We ran r2SCAN meta-GGA on ScMnCl5 [C2/c] (spins up-up-down-down) and found that its largest spin moment on one atom is 4.273 μB and its energy relative to the parallel start is -0.896 meV per Mn atom.
We ran SOGGA11 on cubic Ba2UMnO6 [Fm-3m] and found that its largest spin moment on one atom is 4.408 μB.
We ran LAK on cubic Sr2YFeO6 [Fm-3m] and found that its largest spin moment on one atom is 2.751 μB.
When monoclinic vanadium trifluoride (VF3) [C2/m] is calculated with HSE06+D3(BJ), the largest spin moment on one atom is 1.640 μB.